r2SCAN run on SrBeBiH in R-3m finished: net spin moment = 0.00 μB per atom
r2SCAN run on BaPbAlSbO6 in F-43m finished: net spin moment = 0.00 μB per atom
r2SCAN+rVV10 run on SrEr2Te4 in P2/m (remark: 4f moments left out) finished: net spin moment = 0.00 μB per atom
r2SCAN run on Pd3Bi4 in C2/m finished: net spin moment = 0.00 μB per atom
r2SCAN run on Ta9S in P4/nmm finished: net spin moment = 0.00 μB per atom
r2SCAN run on NaCuTiO3 in C2/m finished: net spin moment = 0.00 μB per atom
HSE06 run on RbNb3Mo2O14 in R-3m finished: net spin moment = 0.00 μB per atom
HSE06 run on BaBi6O4(PO4)4 in P-1 finished: net spin moment = 0.00 μB per atom
r2SCAN run on Na4Ca2GeSe2 in P-3m1 finished: net spin moment = 0.00 μB per atom
r2SCAN run on Co8Ga7Ge5 in P3m1 (remark: the magnetic order is undecided) finished: net spin moment = 0.00 μB per atom
r2SCAN run on Mo5Sb2P4 in P-6m2 finished: net spin moment = 0.00 μB per atom
HSE06+D3 run on RbNaLiCuTe2 in P4mm finished: net spin moment = 0.00 μB per atom
r2SCAN run on Gd3Lu4ScH8O8 in P1 (remark: the magnetic order is undecided) finished: net spin moment = 0.29 μB per atom
r2SCAN+rVV10 run on MgZn3TeS3 in Pmn2_1 finished: net spin moment = 0.00 μB per atom
r2SCAN+rVV10 run on Li2HfTe3 in C2/m finished: net spin moment = 0.00 μB per atom
r2SCAN run on SrHg4In2 in I4/mmm finished: net spin moment = 0.00 μB per atom
r2SCAN+U run on K2Ba4Ni5TeO18 in P-3m1 finished: net spin moment = 0.00 μB per atom
r2SCAN run on CaY2Sb3 in Immm finished: net spin moment = 0.00 μB per atom
r2SCAN run on Li5AlHF7 in P2_13 finished: net spin moment = 0.00 μB per atom
r2SCAN+U run on SrCa15YCu31O64 in P1 finished: net spin moment = 0.00 μB per atom
r2SCAN+D4 run on cupric telluride (CuTe) in P-3m1 finished: net spin moment = 0.00 μB per atom
r2SCAN+U run on LiTl2CeF6 in Fm-3m (remark: the magnetic order is undecided) finished: net spin moment = 0.10 μB per atom
r2SCAN run on Cs2Rb3Sr2Ta2O8F3 in P-1 finished: net spin moment = 0.00 μB per atom
PBE0 run on aluminum orthotantalate (AlTaO4) in Cmmm finished: net spin moment = 0.00 μB per atom
r2SCAN run on KCuZrSeS2 in Cmcm finished: net spin moment = 0.00 μB per atom
r2SCAN run on Ni2Cu5Sn4Sb4 in P-3m1 finished: net spin moment = 0.00 μB per atom
r2SCAN+rVV10 run on CaMgAsI in P-3m1 finished: net spin moment = 0.00 μB per atom
r2SCAN run on Mg2PtGa in Fm-3m finished: net spin moment = 0.00 μB per atom
r2SCAN+rVV10 run on SrCO3·H2O in Cmcm finished: net spin moment = 0.00 μB per atom
r2SCAN+rVV10 run on MgBe2Te2Se in P3m1 finished: net spin moment = 0.00 μB per atom
HSE06 run on Zn6GaZrTiO4N5 in Cc finished: net spin moment = 0.00 μB per atom
r2SCAN run on Ni24Ru3OsZn4 in P4/mmm finished: net spin moment = 0.67 μB per atom